DFT results

At the EAM (force field) level, TiTa (Cmmm) (+1% biaxial strain in the (001) plane) shows a lowest q = 0 optical phonon frequency ν$_{opt}$ (minus sign if imaginary) of 74.11 cm^-1.
According to PBE+D3(BJ), zincblende indium phosphide (+1.6% strain applied along the [001] axis) has a lowest q = 0 optical phonon frequency ν$_{opt}$ (minus sign if imaginary) of 293.0 cm^-1.
At the PET-OMAD-S (machine-learned potential) level, tetragonal diplatinum silicide (remark: doubtful) shows a lowest q = 0 optical phonon frequency ν$_{opt}$ (minus sign if imaginary) of 161.7 cm^-1.
At the r2SCAN+D3(BJ) level, Se1 Te1 W1 (P$\bar{3}$m1) shows a lowest q = 0 optical phonon frequency ν$_{opt}$ (minus sign if imaginary) of 22.19 cm^-1.
According to DFT (PBEsol), trigonal potassium hexafluorogermanate has a lowest q = 0 optical phonon frequency ν$_{opt}$ (minus sign if imaginary) of 75.13 cm^-1, a mean electronic dielectric constant ε$_{∞}$ of 2.103, a long-wavelength refractive index n$_{∞}$ averaged over polarisation directions of 1.450 and an extraordinary minus ordinary refractive index of -0.014. Experimentally, K2GeF6 (P-3m1) has a refractive index of 1.381 (at 589 nm, least principal value).
At the PET-MAD-S 1.6 (machine-learned potential) level, Al4 B1 In1 N6 (P3m1) shows a lowest q = 0 optical phonon frequency ν$_{opt}$ (minus sign if imaginary) of 75.74 cm^-1.
At the SevenNet-0+D3(BJ) (machine-learned potential) level, B1 C2 N1 (Pmm2) (-2.25% (100) biaxial strain, out-of-plane dimension fixed) shows a lowest q = 0 optical phonon frequency ν$_{opt}$ (minus sign if imaginary) of 652.2 cm^-1.
At the PBE+D3(BJ) level, Br6 Cd1 Ge1 (R3) (lattice fixed to that of CdSnBr$_{6}$) shows a lowest q = 0 optical phonon frequency ν$_{opt}$ (minus sign if imaginary) of 40.31 cm^-1, a mean electronic dielectric constant ε$_{∞}$ of 4.367 and a long-wavelength refractive index n$_{∞}$ averaged over polarisation directions of 2.090.
According to PET-OMat-S (machine-learned potential), Co1 Fe1 Mn1 Ni5 (Pmm2) has a lowest q = 0 optical phonon frequency ν$_{opt}$ (minus sign if imaginary) of 151.7 cm^-1.
According to SevenNet-0 (machine-learned potential), GaAlN2 (R3m) has a lowest q = 0 optical phonon frequency ν$_{opt}$ (minus sign if imaginary) of 177.6 cm^-1.
At the PET-OMat-S (machine-learned potential) level, Al8 Ca1 La1 (Cmmm) shows a lowest q = 0 optical phonon frequency ν$_{opt}$ (minus sign if imaginary) of 79.29 cm^-1.
At the MACE-MPA-0 (machine-learned potential) level, Bi2 Fe1 O6 Ti1 (Amm2) shows a lowest q = 0 optical phonon frequency ν$_{opt}$ (minus sign if imaginary) of 53.51 cm^-1.
According to DFT (PBE), As1 Ga1 In2 Sb2 (P3m1) has a lowest q = 0 optical phonon frequency ν$_{opt}$ (minus sign if imaginary) of 33.23 cm^-1.
At the PET-OMAD-S (machine-learned potential) level, ordered Mg$_{0.5}$Zn$_{0.5}$O (R$\bar{3}$m) (-1% strain applied along the [1$\bar{1}$00] axis) shows a lowest q = 0 optical phonon frequency ν$_{opt}$ (minus sign if imaginary) of 168.2 cm^-1.
According to PET-OMat-S (machine-learned potential), ordered Cd$_{0.5}$Zn$_{0.5}$O (Pmc2$_{1}$) (+2.25% (010) biaxial strain, out-of-plane dimension fixed) has a lowest q = 0 optical phonon frequency ν$_{opt}$ (minus sign if imaginary) of 61.14 cm^-1.
According to CHGNet 0.3.0 (machine-learned potential), ordered Sn$_{0.5}$Ge$_{0.5}$O$_{2}$ (Cmmm) has a lowest q = 0 optical phonon frequency ν$_{opt}$ (minus sign if imaginary) of 97.49 cm^-1.
At the DFT-LDA level, rocksalt cesium fluoride ((001) in-plane biaxial strain of +4.5%) shows a lowest q = 0 optical phonon frequency ν$_{opt}$ (minus sign if imaginary) of 76.66 cm^-1, a mean electronic dielectric constant ε$_{∞}$ of 2.444, a long-wavelength refractive index n$_{∞}$ averaged over polarisation directions of 1.563 and an extraordinary minus ordinary refractive index of 0.019. As measured, unstrained CsF (Fm-3m) has an electronic permittivity of 2.2 and a refractive index of 1.48 (at 390 nm).
At the PBE+D3 level, PbHgS2 (R3m) shows a lowest q = 0 optical phonon frequency ν$_{opt}$ (minus sign if imaginary) of 36.07 cm^-1.
At the DFT-LDA level, ordered Ge$_{1.5}$Si$_{1.5}$N$_{4}$ (C2) shows a lowest q = 0 optical phonon frequency ν$_{opt}$ (minus sign if imaginary) of 181.6 cm^-1.
At the PET-OMat-S (machine-learned potential) level, ordered AlAs$_{0.5}$Sb$_{0.5}$ (P3m1) (-3% (0001) biaxial strain, out-of-plane dimension fixed) shows a lowest q = 0 optical phonon frequency ν$_{opt}$ (minus sign if imaginary) of 32.16 cm^-1.
At the PET-OMAD-S+D3(BJ) (machine-learned potential) level, Mo1 S1 Se1 (P$\bar{6}$m2) shows a lowest q = 0 optical phonon frequency ν$_{opt}$ (minus sign if imaginary) of 37.24 cm^-1.
At the r2SCAN meta-GGA level, NiAs-type nickel bismuthide (-1% strain applied along the [0001] axis) shows a lowest q = 0 optical phonon frequency ν$_{opt}$ (minus sign if imaginary) of 92.58 cm^-1.
According to PET-MAD-S 1.6 (machine-learned potential), B20 cobalt monosilicide ((111) in-plane biaxial strain of +1.5%) has a lowest q = 0 optical phonon frequency ν$_{opt}$ (minus sign if imaginary) of 174.3 cm^-1.
According to GFN1-xTB (tight binding), Mo1 S8 Sn1 Ti2 (C2/m) has a lowest q = 0 optical phonon frequency ν$_{opt}$ (minus sign if imaginary) of -81.04 cm^-1.
At the PET-MAD-S 1.6+D3(BJ) (machine-learned potential) level, LaNbO4 (I41/a) (+0.5% biaxial strain in the (001) plane) shows a lowest q = 0 optical phonon frequency ν$_{opt}$ (minus sign if imaginary) of 79.88 cm^-1.
At the CHGNet 0.3.0 (machine-learned potential) level, ordered In$_{0.5}$Ga$_{0.5}$P$_{0.5}$Sb$_{0.5}$ (Pmm2) ((001) in-plane biaxial strain of -0.8%) (remark: doubtful: it relaxed to a cell whose proportions differ from the given one's by over 8%) shows a lowest q = 0 optical phonon frequency ν$_{opt}$ (minus sign if imaginary) of 41.61 cm^-1.
According to DFT (PBE), antifluorite Mg2Sn (Fm-3m) has a lowest q = 0 optical phonon frequency ν$_{opt}$ (minus sign if imaginary) of 183.6 cm^-1.
According to DFT (PBEsol), ordered In$_{0.5}$Ga$_{0.5}$As$_{0.5}$Sb$_{0.5}$ (Pmm2) has a lowest q = 0 optical phonon frequency ν$_{opt}$ (minus sign if imaginary) of 47.29 cm^-1.
According to DFT (PBEsol), InGaO$_{3}$ II ((0001) in-plane biaxial strain of -1%) has a lowest q = 0 optical phonon frequency ν$_{opt}$ (minus sign if imaginary) of 81.97 cm^-1, a mean electronic dielectric constant ε$_{∞}$ of 4.492 and a long-wavelength refractive index n$_{∞}$ averaged over polarisation directions of 2.119.
According to SevenNet-l3i5 (machine-learned potential), hcp aluminum (P6$_{3}$/mmc) has a lowest q = 0 optical phonon frequency ν$_{opt}$ (minus sign if imaginary) of 123.5 cm^-1.
According to DFT-LDA, purple plague (AuAl$_{2}$) (Fm$\bar{3}$m) (+1% strain applied along the [111] axis) has a lowest q = 0 optical phonon frequency ν$_{opt}$ (minus sign if imaginary) of 230.5 cm^-1.
According to DFT-LDA, C1 N1 Ti1 Zr1 (P4/mmm) has a lowest q = 0 optical phonon frequency ν$_{opt}$ (minus sign if imaginary) of 243.1 cm^-1.